DFT results

According to LAK on r2SCAN geometries, a metal with a share of the trapped electrons at an O vacancy holding one H (charge -1; with two electrons trapped on metals) in amorphous InGaZnO4 (remark: such values missed their lab check; a learned potential made the glass; some sites may ionize in a larger cell; some sites aren't minima in HSE06; some sites include a lasting rearrangement of the glass; most sites are probably less stable than at charge +1) has a site-averaged magnitude of the ⁷¹Ga NMR quadrupolar coupling C_Q (25 such Ga sites) of 21.6 MHz, a magnitude of the weakest ⁷¹Ga NMR quadrupolar coupling C_Q among 25 such Ga sites of 10.9 MHz, a maximum absolute ⁷¹Ga quadrupolar coupling constant C_Q among 25 sites where that atom is Ga of 41.9 MHz and a site-to-site variation (1σ) in the magnitude of the ⁷¹Ga nuclear quadrupole coupling constant C_Q among 25 gallium sites of 7.6 MHz.